Calculated properties

- AlNiCo [#107]: LDA density of states within about 0.2 eV of the Fermi level 1.409 states/eV per atom, mean Fermi velocity 1.864 10⁵ m/s, spin polarisation near the Fermi level -48.57 %, largest spin moment on one atom 0.509 μB, magnetocrystalline anisotropy (positive for an easy axis) -0.054 meV/atom, magnetocrystalline anisotropy per volume (positive for an easy axis) -0.770 MJ/m³
- Co5Ge3 [#65]: r2SCAN density of states within about 0.2 eV of the Fermi level 0.521 states/eV per atom, spin polarisation near the Fermi level 2.54 %, largest spin moment on one atom 1.078 μB
- D022 vanadium trialuminide [#139], ε_biax = -1% in the (110) plane: r2SCAN density of states within about 0.2 eV of the Fermi level 0.210 states/eV per atom, mean Fermi velocity 2.031 10⁵ m/s, energy relative to the unstrained cell 3.286 meV/atom, mean in-plane stress, positive in tension -3.663 GPa
- PdPtNi4B2 [Amm2]: HSE06 (remark: doubtful: it relaxed to a cell whose proportions differ from the given one's by over 8%) density of states within about 0.2 eV of the Fermi level 0.321 states/eV per atom
- Cu5AgRu2 [#156]: vdW-DF3-opt2 (remark: doubtful: the average over energy may be far from the value at the Fermi level itself, and can even change the other way) density of states within about 0.2 eV of the Fermi level 0.819 states/eV per atom
- AsSb2Se4 [#166]: TM density of states within about 0.2 eV of the Fermi level 0.410 states/eV per atom
- InIr2Sc [#225]: v2-sregTM density of states within about 0.2 eV of the Fermi level 0.187 states/eV per atom, mean Fermi velocity 4.275 10⁵ m/s
- MoSn2Se2Te4 [#156]: rVV10 density of states within about 0.2 eV of the Fermi level 0.459 states/eV per atom
- Ni2GdP2 [#139], uniaxial strain ε = +1.6% along [100]: EV93 density of states within about 0.2 eV of the Fermi level 0.338 states/eV per atom, spin polarisation near the Fermi level 0.02 %, largest spin moment on one atom 6.742 μB
- Ce2CN2O2 [#164], with the lattice vectors of Yb2CN2O2: PBEsol+SOC density of states within about 0.2 eV of the Fermi level 1.442 states/eV per atom, largest spin moment on one atom 0.783 μB, largest orbital moment on one atom, in size 0.600 μB
- Zr2VAu [P4/mmm]: r2SCAN density of states within about 0.2 eV of the Fermi level 1.100 states/eV per atom, mean Fermi velocity 3.153 10⁵ m/s
- VTiMnO4 [#8]: WC density of states within about 0.2 eV of the Fermi level 0.283 states/eV per atom, spin polarisation near the Fermi level -40.74 %, largest spin moment on one atom 4.244 μB
- ordered LaP0.8Sb0.2 [#166]: r2SCAN density of states within about 0.2 eV of the Fermi level 0.133 states/eV per atom
- Al6AgCo [#148]: r2SCAN density of states within about 0.2 eV of the Fermi level 0.408 states/eV per atom
- Al6Cu3Co [#156]: LDA density of states within about 0.2 eV of the Fermi level 0.192 states/eV per atom
- ZnNi2IrSc4 [#166]: PBEsol density of states within about 0.2 eV of the Fermi level 0.621 states/eV per atom
- InSnBa2 [#8], uniaxially strained by -4.5% along [100], zero transverse strain: r2SCAN density of states within about 0.2 eV of the Fermi level 0.673 states/eV per atom, mean Fermi velocity 3.625 10⁵ m/s, energy relative to the unstrained cell 13.65 meV/atom, uniaxial stress, positive in tension -2.002 GPa
- La4Zn2Mg [R-3m]: SG4 density of states within about 0.2 eV of the Fermi level 1.160 states/eV per atom
- ZnCo2Y3 [#123]: PBEsol density of states within about 0.2 eV of the Fermi level 0.631 states/eV per atom, spin polarisation near the Fermi level 1.72 %, shear modulus (Hill average) 39.88 GPa, Young's modulus (Hill average) 103.1 GPa, elastic constant C12 47.28 GPa, elastic constant C13 54.59 GPa
- MnFe2B2 [#127]: HISS density of states within about 0.2 eV of the Fermi level 0.177 states/eV per atom, spin polarisation near the Fermi level 28.36 %, largest spin moment on one atom 3.427 μB
- Al4Ru2PtCo [#99]: HSE06 density of states within about 0.2 eV of the Fermi level 0.264 states/eV per atom
- Al5IrHf2 [#12], with the lattice vectors of Ti2IrAl5: HSE03 density of states within about 0.2 eV of the Fermi level 0.329 states/eV per atom
- SnCdGe2P3As [#1]: MS-B86bl density of states within about 0.2 eV of the Fermi level 0.103 states/eV per atom
- Pd2Te3 [R-3]: HSE06 density of states within about 0.2 eV of the Fermi level 0.377 states/eV per atom